When V2O5 (Pmmn) is measured, the formation enthalpy is -373 kcal/mol (298 K). According to r2SCAN, alpha-divanadium pentoxide (space group Pmmn, No. 59) has a heat of formation of -2.47 eV/atom. Measurements on RuS2 (Pa-3) find a formation enthalpy of -48.1 kcal/mol, or -0.695 eV/atom (298 K). According to r2SCAN, pyrite-type ruthenium(IV) sulfide has a heat of formation of -0.71 eV/atom. According to rVV10, Tl3VS4 (space group I-43m) has a heat of formation of -0.67 eV/atom. At the rVV10 level, rhodium triarsenide (space group Im-3, No. 204) shows a heat of formation of -0.36 eV/atom.